| Compound | Symmetry | Functional | Remark | Highest phonon wavenumber at q = 0 (without LO–TO splitting) [cm⁻¹] |
|---|---|---|---|---|
| Bi2MgO6Zr | R-3, no. 148 | DFT (PBEsol) | without LO-TO splitting | 670 |